{"compound": "clean nickel (111) surface", "system": "ordered monolayer of the alkyne C20H38 (R-C≡CH → RCC* + ½ H2, R = octadecyl), molecular coverage 5.5 nm⁻², 2 per periodic cell", "method": "optB88-vdW on rev-vdW-DF2 geometries", "remark": "not checked against measurements; noisy by about 0.05 eV", "work function of the uncoated surface [eV]": 5.39}
{"compound": "amorphous oxide with a metal composition of In:Ga:Zn = 2:3:1", "system": "In atom (bonded to 6 O at 2.08 to 2.40 Å), defect-free, melt-quenched sample 7", "method": "DFT (r2SCAN)", "remark": "such values missed their lab check, which had only other elements; a learned potential made the glass", "quadrupole coupling C_Q of ¹¹⁵In [MHz]": 190, "field-gradient asymmetry η": 0.80}